With HISS + one-dimensional multiphonon theory with HSE06 coupling, we obtain for the Cd_Ga–Ca_Ga pair in wurtzite GaN in P63mc, #186 (M_tot = 1 μ_B at q = -1, M_tot = 0 μ_B at q = -2, metastable state at q = -2) (remark: the pair isn't bound at some charges; from an extrapolated curve; other routes probably dominate; such values missed their lab check badly, and real capture can be far faster) a direct multiphonon capture cross-section at 300 K (hole capture at charge -2) of 1.8e-18 cm². Calculations on a Zr atom (in a molecule with no bond to the surface; bonded to 3 N and 5 C) of intact adsorbed ZrCp(NMe2)3 on hydroxylated α-cristobalite SiO2(101) (single silanols, 4.9 OH/nm²) (surface concentration Γ = 0.61 nm⁻²) with r2SCAN+rVV10 (remark: at best metastable, as a reacted form is lower) yield a shortest bond length Zr-N of 2.03 Å, a longest bond length Zr-N of 2.18 Å, a shortest bond length Zr-C of 2.50 Å, a longest bond length Zr-C of 2.62 Å and a height above the adsorbate-free surface's top heavy atom of 3.1 Å. Calculations on an O atom (neighbours Ga at 1.94 Å (which has 3 O), Zn at 2.01 Å (4 O), Ga at 2.03 Å (4 O), Ga at 2.05 Å (5 O); 2.3 Å from the defect) at an O vacancy (charge 0; the missing O was bonded to 3 Ga; nearest metals Ga at 1.5 Å, Ga at 1.6 Å, Ga at 2.1 Å, Ga at 3.6 Å and Ga at 3.7 Å) in a-GaZnO (Ga:Zn = 5:1) with r2SCAN with half a core hole (remark: such values missed their lab check; a learned potential made the glass) yield a shift of the onset of the O K-edge absorption (relative to the same atom without the defect) of -0.54 eV and a shift of the centroid of the O K-edge absorption (relative to the same atom without the defect) of -0.40 eV. Calculations on an ordered monolayer of the thiol C12H26S (R-SH → RS* + H*, R = dodecyl, H* on a surface anion) on bare hexagonal La2O3(0001) with rev-vdW-DF2 (remark: not checked against measurements; a small difference, which magnifies errors; at one density or more, includes a rearrangement of the surface) yield a reaction energy per added molecule (on going from 2.99 to 3.74 per nm², negative if favourable) of -3.5 eV and a reaction energy per added molecule (on going from 3.74 to 4.99 per nm², negative if favourable) of 0.4 eV. With r2SCAN+rVV10//rev-vdW-DF2, we obtain for the surface reaction HfBr* ⟶ Hf* + Br* on the Hf/N-terminated HfN(100) slab (remark: the same calculation in rev-vdW-DF2 missed its lab check) an activation barrier from the adsorbed reactant of 0.65 eV. With HISS + transition-state theory with r2SCAN prefactors, we obtain for interstitial H in amorphous In-Sn-Zn oxide (In:Sn:Zn = 4:1:1) (150-atom sample no. 2) (remark: a learned potential made the glass; the activation energy is too high, to judge by measurements on In-Ga-Zn oxides) an activation energy of the defect's diffusivity (charge +1, 100 to 400 °C) of 1.10 eV and a log10 of the diffusivity's Arrhenius prefactor in cm²/s (charge +1, 100 to 400 °C) of -1.9. With r2SCAN+rVV10, we obtain for an M-phase (P21/c) Hf0.5Zr0.5O2 (111) film with 6 layers of metal ions and vacuum on both sides (Hf and Zr in alternate planes, bare, doped with 1 Si for Hf per 49 Å² cell, dopants in the outermost cation layer) (remark: this method missed its lab check; includes a lasting rearrangement of the host) a segregation energy from the film's middle (negative if favorable) of -1.905 eV per Si. With HSE06 ΔSCF on r2SCAN geometries, we obtain for In on Hf's site next to Ti on Hf's site in monoclinic HfO2 in P21/c (charge -1, atom: In with 7 O at 2.11 to 2.40 Å, part of the defect) (remark: such values missed their lab check, which had only other elements) a core-level In 3d binding-energy shift (relative to In on Hf's site at charge -1) of 0.14 eV.